[LC-ωPBE-D3(BJ)/SMD//B3LYP-D4] Si–H oxidation in Si(SiH₃)₃–H (Si cluster model) by HOCl(aq), microsolvated by 3 additional waters, 1 mol/L etchant, concerted oxidation (remark: this method missed its lab check; B3LYP-D4 and ωB97M-V disagree, so the saddle may be misplaced): Δ‡G at 25 °C (greatest increase from the reactants or any preceding local minimum) = 170.2 kJ/mol, log₁₀(k_TST/s⁻¹) per bond (25 °C, [etchant] = 1 M) = -17.0
[ωB97M-V/SMD//B3LYP-D4] Si-O bond breaking by acid hydrolysis (H₃O⁺, aqueous) in the Si(OH)₂F-OSiH₃ cluster model of SiO₂, 4 added explicit waters, c(etchant) = 1 mol/L, along the associative path (remark: this method missed its lab check; probably too high, as the hydronium must stay beside the bond): Δ‡G at 25 °C (greatest increase from the reactants or any preceding local minimum) = 71.2 kJ/mol, log₁₀(k_TST/s⁻¹) per bond (25 °C, [etchant] = 1 M) = 0.3, log k2 (Eyring, per bond, k2 in M⁻¹ s⁻¹, 25 °C, infinite dilution) = 0.3
[ωB97M-V/C-PCM//B3LYP-D4] aqueous hydrolysis of the silicon model compound SiH(SiH₃)(OH)-SiH₃ at the Si-Si bond, associative reaction in pure water with 3 more waters included explicitly (remark: this method missed its lab check): Δ‡G at 25 °C (greatest increase from the reactants or any preceding local minimum) = 110.9 kJ/mol, log10 k (Eyring, per bond, k in s⁻¹, 25 °C, pure water) = -6.6
[ωB97M-V/C-PCM//B3LYP-D4] cleavage of the In–O bond by HF in water for the In(OH)₂(H₂O)-OIn(OH)₂(H₂O) cluster model of In₂O₃, +3 explicit H₂O, c(etchant) = 1 mol/L, metal first coordinates the entering group, alternative to the most favorable path found (remark: this method missed its lab check; the metal has fewer neighbors than in many solids, so may react far more easily than its film; the metal may hold too few waters; ωB97M-V's barriers on metals are below measured ones; forms with a further bridge, which can be much lower, were left out): Δ‡G at 25 °C (greatest increase from the reactants or any preceding local minimum) = 77.5 kJ/mol